First-principles data

Calculations on the (201) face of orthorhombic Th₂O(PO₄)₂ (dithorium oxide phosphate) (No. 64) (terminated by O (out of ThO) over half a plane of O, OP, Th (out of ThO) and O) with r²SCAN yield a γ_surf of 0.80 J m⁻².

Calculations on a (100)-oriented tetragonal SmSF surface (No. 129) (terminated by SmSF over SmSF) with r²SCAN yield a γ_surf of 0.96 J m⁻².

With r²SCAN, we obtain for a (001)-oriented monoclinic La₄Ni₂Zn₃ surface (No. 10) (terminated by Zn over La) a γ_surf of 1.00 J m⁻².

With r2SCAN+rVV10, we obtain for a (110)-oriented orthorhombic Ba₂TiAs₃ surface (No. 63) (terminated by Ba over As) a γ_surf of 0.79 J m⁻².

Calculations on the (100) face of monoclinic V₂O₃ (vanadium sesquioxide) (No. 15) (terminated by O over V) with r2SCAN+U yield a γ_surf of 1.33 J m⁻².

With r²SCAN, we obtain for a (100)-oriented orthorhombic SmPdSn surface (No. 62) (terminated by Sm over PdSn) a γ_surf of 1.25 J m⁻².

With r2SCAN+rVV10, we obtain for a (111)-oriented antiperovskite Sr₃SnO surface (terminated by half a plane of O over Sr₃Sn) a γ_surf of 1.08 J m⁻².

Calculations on a (101)-oriented orthorhombic Pr₆N₃S₄Br surface (No. 62) (terminated by S (out of PrNS) over Pr, Pr, S, N, Pr₂NS₂, S, Pr, PrN (out of PrNS) and Pr) with r²SCAN yield a γ_surf of 0.83 J m⁻².

With r²SCAN, we obtain for the (110) surface of Ba2YTaO6 (Fm-3m) (ending in 2 O over Ba2YTaO2) a γ_surf of 1.48 J m⁻².

Calculations on a (001)-oriented tetragonal Mg₂CrRh₅B₂ surface (No. 127) (terminated by half a plane of Mg₂CrB₂ over 5 Rh) with r²SCAN yield a γ_surf of 2.46 J m⁻².

With r²SCAN, we obtain for a (001)-oriented tetragonal AgZn₂GaSe₄ surface (No. 121) (terminated by half a plane of Zn over 2 Se) a γ_surf of 0.46 J m⁻².

Calculations on the (010) surface of LaY2Ni4Zn2 (C2/m) (ending in LaY2Ni4Zn2 over LaY2Ni4Zn2) with r²SCAN yield a γ_surf of 1.43 J m⁻².